{"compound": "O₂ adsorption complex on clean W(110)", "system": "coverage 0.88 per nm², reacted: split into 2 × O (on W), 1 O-O bond opened", "method": "rev-vdW-DF2", "remark": "the same calculation in r2SCAN+rVV10 missed its lab check; other products may be lower", "reactive adsorption energy from the gas (negative if exothermic) [eV]": -8.59}